Within HSE06, the MnPd4 (001) surface (space group #87) (5.9 Å film) (remark: not the ground state; doubtful: it includes the strain energy of another functional's geometry) is found to have a surface energy of 1.49 J/m2.
Within HSE06, the WCo5Al4 (101) surface (space group #123) (10.9 Å film) (remark: doubtful: it includes the strain energy of another functional's geometry) is found to have a surface energy of 3.12 J/m2.
The (100) surface of Sr2Sb (space group I4/mmm) (4.9 Å film) was studied in PET-MAD-S 1.6 (machine-learned potential), where its surface energy equals 0.42 J/m2.
the HPN2 (100) surface (space group #19) (9.3 Å film) was studied in HSE06 (remark: doubtful: it includes the strain energy of another functional's geometry), where its surface energy equals 2.18 J/m2.
the HfPt2 (101) surface (space group #139) (12.7 Å film) was studied in PBEsol, where its surface energy equals 2.19 J/m2.
Within r²SCAN, the (101) surface of Ag2Al (space group P4/nmm) (11.1 Å film) is found to have a surface energy of 0.99 J/m2.
the La2Cu2O5 (010) surface (space group #55) (20.8 Å film) was studied in LDA (remark: doubtful: it includes the strain energy of another functional's geometry), where its surface energy equals 0.82 J/m2.
Within PBEsol, the La3B2N4 (100) surface (space group #71) (3.6 Å film) is found to have a surface energy of 1.08 J/m2.
Within r²SCAN+D3(BJ)-ATM+SOC, the (10-10) surface of Ti6AuAs2 (space group P-62m) (18.2 Å film) (remark: doubtful: it includes the strain energy of another functional's geometry) is found to have a surface energy of 2.20 J/m2.
the Y3Sc2InN6 (100) surface (space group #12) (5.0 Å film) was studied in TM (remark: doubtful: it includes the strain energy of another functional's geometry), where its surface energy equals 2.96 J/m2.
The (11-20) surface of MgS2 (space group R-3m) (3.9 Å film) was studied in r²SCAN, where its surface energy equals 0.53 J/m2.
Within r²SCAN, the (010) surface of ScAgSnS3 (space group Cmcm) (20.5 Å film) (remark: doubtful: it includes the strain energy of another functional's geometry) is found to have a surface energy of 0.21 J/m2.